Simulation summary

According to r²SCAN, a v_O^{0} center (site 4 of 4) in MgO8Cl2 [P2_1/c] (vs. pure elements, 44 atoms/cell) has a defect formation energy of 0.95 eV.
According to r²SCAN, a C_i^{0} center in TaRhNi2 [Amm2] (vs. pure elements, 32 atoms/cell) has a defect formation energy of 1.53 eV.
At the PBEsol level, a neutral U vacancy in UMnO4 [Imma] (24-atom cell, from the pure elements) shows a defect formation energy of 9.88 eV.
According to PET-OMat-S+D3(BJ) (machine-learned potential), an In_S^{0} center in ordered InSe0.5S0.5 [P-3m1] (vs. pure elements, 32 atoms/cell) has a defect formation energy of 2.99 eV.
According to HSE06, a neutral Ag vacancy in CaLa2Ag6 [P6/mmm] (27-atom cell, from the pure elements) (remark: doubtful: it includes the strain energy of another functional's geometry) has a defect formation energy of 0.77 eV.
At the LDA level, a neutral Au vacancy (site 2 of 3) in Sr2Au4AgSn3 [P-4m2] (30-atom cell, from the pure elements) (remark: doubtful: it includes the strain energy of another functional's geometry) shows a defect formation energy of 0.98 eV.
At the HSE06 level, a neutral Ti vacancy in TiTa2W5 [I4/mmm] (32-atom cell, from the pure elements) (remark: doubtful: it includes the strain energy of another functional's geometry) shows a defect formation energy of 4.43 eV.
At the r2SCAN+SOC level, a neutral Sn vacancy (site 2 of 2) in Y8Sn5Bi [I-4] (28-atom cell, from the pure elements) (remark: doubtful: it includes the strain energy of another functional's geometry) shows a defect formation energy of 3.52 eV.
According to r²SCAN, a v_Zn^{0} center (4-fold site) in Ba2CuZn3Sn4 [P-4m2] (vs. pure elements, 30 atoms/cell) (remark: doubtful) has a defect formation energy of 0.77 eV.
According to r²SCAN, a Ga_Ni^{0} center (next to 6 Al and 2 Ga) in Ni6GaAl5 [Cmmm] (vs. pure elements, 36 atoms/cell) has a defect formation energy of 1.81 eV.
According to LDA, a neutral Sn vacancy (next to 5 Ni and 1 Sn) in Ni7Sn8 [P2/m] (30-atom cell, Ni-rich) (remark: doubtful: it includes the strain energy of another functional's geometry) has a defect formation energy of 1.97 eV.
At the LDA level, a v_Sb^{0} center (site 4 of 5) in ordered InAs0.375Sb0.625 [R3m] (vs. pure elements, 48 atoms/cell) (remark: doubtful: it includes the strain energy of another functional's geometry) shows a defect formation energy of 2.45 eV.
At the PET-OMat-S (machine-learned potential) level, a neutral Nb-on-Ru antisite (site 1 of 3) in Nb2Ru3Ni3Al4 [P1] (36-atom cell, from the pure elements) shows a defect formation energy of 1.24 eV.
At the HSE06 level, a v_Ba^{0} center (11-fold site) in Ba2YB2O6Cl [P2_1/m] (vs. pure elements, 48 atoms/cell) (remark: doubtful: it includes the strain energy of another functional's geometry) shows a defect formation energy of 9.60 eV.
According to r2SCAN+rVV10, a Ti_W^{0} center in TiWB2 [Amm2] (vs. pure elements, 28 atoms/cell) (remark: doubtful: it includes the strain energy of another functional's geometry) has a defect formation energy of -0.74 eV.
At the HSE06 level, a v_Pd^{0} center (next to 4 Mg, 6 Pd and 2 Y) in Mg2YPd5 [I4/mmm] (vs. pure elements, 32 atoms/cell) (remark: doubtful: it includes the strain energy of another functional's geometry) shows a defect formation energy of 1.95 eV.
According to LDA, a neutral Mg vacancy (11-fold site) in BaMg6Zn4 [P-6m2] (33-atom cell, from the pure elements) (remark: doubtful: it includes the strain energy of another functional's geometry) has a defect formation energy of 1.80 eV.
At the HSE06 level, a v_N^{0} center (site 3 of 6) in Sc2GaAl3N6 [P3m1] (vs. pure elements, 48 atoms/cell) (remark: doubtful: it includes the strain energy of another functional's geometry) shows a defect formation energy of 3.56 eV.
At the HSE06 level, a v_Y^{0} center (site 2 of 2) in Y3MoC3 [Cmcm] (vs. pure elements, 28 atoms/cell) (remark: doubtful: it includes the strain energy of another functional's geometry) shows a defect formation energy of 5.16 eV.
At the r2SCAN+SOC level, a v_Ge^{0} center (site 1 of 10) in Ge5Si2 [R3m] (42-atom simulation cell, Si-rich chemical potentials) (remark: doubtful: it includes the strain energy of another functional's geometry) shows a defect formation energy of 2.81 eV.
At the PBEsol level, a neutral Pt vacancy (site 1 of 3) in Y2Pt4Al3Ge [P-4m2] (30-atom cell, from the pure elements) shows a defect formation energy of 2.39 eV.
According to rVV10, a Pb_Se^{0} center in MgPbSSe [P-6m2] (vs. pure elements, 32 atoms/cell) (remark: doubtful) has a defect formation energy of 3.13 eV.
According to MACE-MPA-0 (machine-learned potential), a v_Pt^{0} center (site 4 of 4) in Mn2Pt9Sn [P4/mmm] (vs. pure elements, 24 atoms/cell) has a defect formation energy of 1.02 eV.
At the WC level, a v_La^{0} center in MgLaAu4Zn2 [R-3m] (vs. pure elements, 32 atoms/cell) (remark: doubtful: it includes the strain energy of another functional's geometry) shows a defect formation energy of 5.30 eV.